Simulation summary

When ZnC4H4O4 (space group C2, no. 5) is calculated with HSE, the theoretical largest energy gap near the Fermi level is 6.973 eV and the theoretical E_LUMO − E_HOMO is 6.973 eV. When ordered Sn0.5Ge0.25Si0.25(010) surface (space group P21/m, no. 11) (H-terminated 8.6 Å slab) is calculated with vdW-DF2 (remark: doubtful: it includes the strain energy of another functional's geometry), the surface formation energy with respect to the bulk and H2 molecules is 0.425 J m⁻². When TiAuAl (space group I4mm, no. 107) is calculated with GGA-PBEsol, the density of states within about 0.4 eV of the Fermi energy is 0.624 states/eV per atom. We ran PET-OMAD-S (machine-learned potential) on LaAgZn2 (space group Pnma, no. 62) and found that its B0 is 70 GPa.